Computed values

1. V_O + S near the interface of a-Al2O3 on a-InGa3Zn2O8, 0.7 Å into the a-Al2O3 from interface 1: HSE06 hybrid DFT (remark: one site in one model; a lower structure may be missing; includes a wider rearrangement of the stack; an unsure charge correction; its depth differs with its charge; not checked against measurements) passivation reaction energy (negative if exothermic) exchanging atoms with orthorhombic S8 (Fermi level at mid-gap of amorphous InGa3Zn2O8) -0.19 eV, passivation energy, H2S in and H2 out, exothermic < 0, Fermi level at amorphous InGa3Zn2O8 mid-gap 0.24 eV
2. a Si dangling bond (backed by one Ge, one O and one Si) with added S near the interface of HfO2/SiO2 on Si0.75Ge0.25(001) strained to Si, 0.6 Å into the Si0.75Ge0.25 from interface 1, the upper (001) face of Si0.75Ge0.25 against SiO2: r2SCAN meta-GGA (remark: one site in one model; the site was built around H, so may be tight; a lower structure may be missing; not checked against measurements) passivation reaction energy (negative if exothermic) exchanging atoms with orthorhombic S8 (Fermi level at mid-gap of Si0.75Ge0.25) -1.02 eV, passivation reaction energy (negative if exothermic) from H2S, releasing H2 (Fermi level at mid-gap of Si0.75Ge0.25) -0.74 eV
3. V_O + S near the interface of a-SiO2 on a-InGaZnO4, 1.3 Å into the a-InGaZnO4 from interface 1: HISS (remark: one site in one model; a lower structure may be missing; includes a wider rearrangement of the stack; not checked against measurements) passivation reaction energy (negative if exothermic) exchanging atoms with orthorhombic S8 (Fermi level at mid-gap of amorphous InGaZnO4) 0.02 eV, passivation energy, H2S in and H2 out, exothermic < 0, Fermi level at amorphous InGaZnO4 mid-gap 0.51 eV
4. V_O + S near the interface of a-Al2O3 on a-InGaZnO4, 0.6 Å into the a-Al2O3 from interface 1: HISS (remark: one site in one model; a lower structure may be missing; includes a wider rearrangement of the stack; its depth differs with its charge; not checked against measurements) passivation reaction energy (negative if exothermic) exchanging atoms with orthorhombic S8 (Fermi level at mid-gap of amorphous InGaZnO4) 1.04 eV, passivation energy, H2S in and H2 out, exothermic < 0, Fermi level at amorphous InGaZnO4 mid-gap 1.53 eV
5. regular Si-Si bond with added S near the interface of nitrided SiO2 on Si(001), d_int = 1.2 Å (in Si, from interface #1): r2SCAN meta-GGA (remark: one site in one model; not checked against measurements) passivation reaction energy (negative if exothermic) exchanging atoms with orthorhombic S8 (Fermi level at mid-gap of Si) -0.46 eV, passivation reaction energy (negative if exothermic) from H2S, releasing H2 (Fermi level at mid-gap of Si) -0.18 eV
6. V_O + S near the interface of a-HfO2 on a-In2O3, 0.6 Å into the a-In2O3 from interface 1: r2SCAN meta-GGA (remark: one site in one model; a lower structure may be missing; the passivant doesn't stay bonded at the defect; not checked against measurements) passivation reaction energy (negative if exothermic) exchanging atoms with orthorhombic S8 (Fermi level at mid-gap of amorphous In2O3) -0.19 eV, passivation energy, H2S in and H2 out, exothermic < 0, Fermi level at amorphous In2O3 mid-gap 0.09 eV
7. V_O + S near the interface of a-Al2O3 on a-InGaZn4O7, 0.2 Å into the a-Al2O3 from interface 1: r2SCAN meta-GGA (remark: one site in one model; a nearby site is lower; a lower state of another sort isn't counted; a lower structure may be missing; not checked against measurements) passivation reaction energy (negative if exothermic) exchanging atoms with orthorhombic S8 (Fermi level at mid-gap of amorphous InGaZn4O7) 0.13 eV, passivation energy, H2S in and H2 out, exothermic < 0, Fermi level at amorphous InGaZn4O7 mid-gap 0.41 eV
8. V_O + S near the interface of a-Al2O3 on a-In3GaZn2O8, 0.4 Å into the a-Al2O3 from interface 1: HSE06 hybrid DFT (remark: one site in one model; a lower structure may be missing; the passivant doesn't stay bonded at the defect; its depth differs with its charge; not checked against measurements) passivation reaction energy (negative if exothermic) exchanging atoms with orthorhombic S8 (Fermi level at mid-gap of amorphous In3GaZn2O8) 1.30 eV, passivation energy, H2S in and H2 out, exothermic < 0, Fermi level at amorphous In3GaZn2O8 mid-gap 1.73 eV
9. an O vacancy with added S near the interface of amorphous Al2O3 on bixbyite In2O3(001), 0.1 Å into the amorphous Al2O3 from interface 1: HSE06 hybrid DFT (remark: one site in one model; a nearby site is lower; a lower state of another sort isn't counted; a lower structure may be missing; not checked against measurements) passivation reaction energy (negative if exothermic) exchanging atoms with orthorhombic S8 (Fermi level at mid-gap of bixbyite In2O3) 1.72 eV, passivation reaction energy (negative if exothermic) from H2S, releasing H2 (Fermi level at mid-gap of bixbyite In2O3) 2.14 eV
10. Si4O5N2/Si(001), Si dangling bond (backed by three Si, a centre of the Pb family) with added S near the interface, d_int = 0.9 Å (in Si, from interface #1): HISS (remark: one site in one model; the site was built around H, so may be tight; a lower structure may be missing; the passivant also bonds to other atoms; includes a wider rearrangement of the stack; not checked against measurements) passivation reaction energy (negative if exothermic) exchanging atoms with orthorhombic S8 (Fermi level at mid-gap of Si) -0.82 eV, passivation reaction energy (negative if exothermic) from H2S, releasing H2 (Fermi level at mid-gap of Si) -0.33 eV